DFT results

According to RPBE, a C dopant on an O site ($\mathrm{C_{O}}$) in eta-carbide-type Pd$_{2}$Zr$_{4}$O (on 1 of 4 sublattice sites) (remark: doubtful: it includes the strain energy of another functional's geometry) has a substitution energy of 2.83 eV. At the PET-OMat-S (machine-learned potential) level, S substituting for Cl in a sheet of CdCl2 (1 in 24) shows a substitution energy of 2.22 eV.